First-principles data

Formula & Case & Theory & Remark & Quadrupole coupling C_Q of ¹⁷O [MHz] \\
\hline
amorphous InGaZnO4 & O atom (bonded to 2 In, 1 Ga and 1 Zn; 3.66 Å from the defect) at interstitial H (charge -1; as H on metal; nearest metals Zn at 1.6 Å, In at 1.9 Å, Zn at 2.6 Å, Ga at 3.0 Å and In at 3.3 Å) & LAK on r²SCAN geometries & such values missed their lab check; a learned potential made the glass; usually not the lowest form at this charge; the sign means little, as η is near 1 & 2.46 \\